First-principles data

- monoclinic KAgHgS$_2$ in C2/m, +3% biaxial strain parallel to (010): SevenNet-l3i5 (machine-learned potential) mean atomic volume 29.8 Å^3/atom
- IrCoPb2 in P4/mmm: rSCAN density of states within about 0.2 eV of the Fermi energy 0.558 states/eV per atom, mean magnitude of the group velocity on the Fermi surface 4.578 10⁵ m/s, spin polarisation near the Fermi level -21.23 %, highest spin moment of any atom 1.686 Bohr magnetons
- MgLa2SiO6 in R-3: r²SCAN (remark: doubtful: two programs disagree under PBEsol) Debye temperature from elastic constants 564.4 K
- Al2TeS in P4/mmm: r²SCAN cell parameter a 3.937 angstrom, unit cell dimension c 5.535 angstrom, ρ$_{calc}$ 4.134 g/cm3, average nearest-neighbor distance 2.768 angstrom